First-principles data

Q: What does r2SCAN give for oxygen vacancy in Pt(111)/amorphous Al2O3/Pt(111) capacitor stack (distance to the outermost electrode plane 2.2 Å, interface 2, neighbours: 2 Al, 1 Pt, sheet density 9.9×10¹³ cm⁻²) (remark: one site in one model; another form of the defect shifts it differently; only its sign was checked against measurements)?
A: The shift in electron barrier height (positive if the EWF increases) is -0.51 eV.

Q: What does transition-state theory on optB88-vdW//r²SCAN+rVV10 give for the reaction Mo(NtBu)2(NMe2)2 → Mo(NtBu)2(NMe2)* + NMe2* (Mo(NtBu)2(NMe2)2 = bis(tert-butylimido)bis(dimethylamido)molybdenum) on bare TiN(100) (1.78 nm² cell, gas at 10 Pa) (remark: r2SCAN+rVV10 missed its lab check on sticking probabilities)?
A: The Arrhenius activation energy for reaction from the adsorbed state (250 °C) is 1.27 eV, the base-10 logarithm of the unimolecular rate constant from the adsorbed state in s⁻¹ at 250 °C is 1.3, the log k_b (base 10, backward reaction, s⁻¹) at 250 °C is 0.7 and the log10 of the forward rate per site in s⁻¹ at 250 °C, ignoring the reverse reaction is 1.3.

Q: What does r²SCAN-D4//ωB97X-D3(BJ) give for the gas-phase ion-pair formation e⁻ + SiEtF → SiEt⁺ + F⁻ + e⁻ (remark: not checked against measurements)?
A: The thermodynamic threshold (T = 0 K) is 9.77 eV.

Q: What does PBEsol (partly with r²SCAN force constants) + T-matrix and Boltzmann transport give for the point defect F_N in wurtzite indium nitride (No. 186) (q = +2, defect density 1×10²⁰ cm⁻³, RTA at 300 K, without phonon-carrier scattering) (remark: the same calculation in r2SCAN missed its lab check on dopants that give free carriers; the defect's scattering is probably a little low; the host's gap nearly or wholly closes in this functional)?
A: The phonon frequency f_50 at 50% of the accumulated κ_ph is 1.5 THz and the phonon MFP at 50% thermal conductivity accumulation is 470 nm.